First-principles data

GGA-PBEsol predicts that Ca/Nb co-substituted wurtzite GaN with cation-site fractions of 33.3% Ca and 16.7% Nb (zero pressure, one Ga24Ca16Nb8N48 SQS) (remark: not checked against measurements) has a stiffened longitudinal acoustic velocity along c of 4.87 km/s. r2SCAN+rVV10 gives Zn/Ta co-substituted wurtzite GaN with cation-site fractions of 16.7% Zn and 8.33% Ta (zero pressure, one Ga36Zn8Ta4N48 SQS) (remark: not checked against measurements) a stiffened longitudinal acoustic velocity along c of 7.29 km/s. r²SCAN predicts that La-doped wurtzite Al0.67Sc0.33N with La on 16.7% of cation sites ((0001) film, -3% biaxial strain, one Al24Sc16La8N48 SQS) (remark: not checked against measurements) has a stiffened longitudinal acoustic velocity along c of 7.50 km/s. r²SCAN predicts that Y-doped wurtzite AlN with Y on 8.33% of cation sites ((0001) film, -3% biaxial strain, one Al44Y4N48 SQS) (remark: not checked against measurements) has a stiffened longitudinal acoustic velocity along c of 10.62 km/s.